Simulation summary

1. second transition state in the aqueous cleavage of the Ge-Ge bond of Ge(OGeH3)(GeH3)2-GeH3 (a cluster model of germanium under its native oxide) by HF2⁻, 3 further explicit waters, etchant at 1 mol/L, direct path with no adduct; at this point: H transfer: ωB97M-V/SMD//B3LYP-D4 q_IAO(central Ge) 0.95 e, IAO partial charge of the leaving germanium atom -0.16 e
2. intermediate in the aqueous cleavage of the Ge-Ge bond of GeH2-Ge on an edge of a ten-atom cage cut from germanium and capped with H, as on a (100) face (a cluster model of germanium) by OH⁻, 3 further explicit waters, etchant at 1 mol/L, direct path with no adduct; at this point: with the bond broken and a new group on the center: ωB97M-V/SMD//B3LYP-D4 q_IAO(central Ge) 0.69 e, IAO partial charge of the leaving germanium atom -0.39 e, Wiberg bond index of the newly formed Ge–O bond 0.71
3. third transition state in the aqueous oxidation of the Ge-Si bond of GeH(OH)2-SiH3 (a cluster model of SiGe) by H2O2 with HCl, 3 further explicit waters, etchant at 1 mol/L, its parts already together, multistep oxidation; at this point: 3 H transfers: ωB97M-V/SMD//B3LYP-D4 q_IAO(central Ge) 0.51 e, IAO partial charge of the leaving silicon atom 1.02 e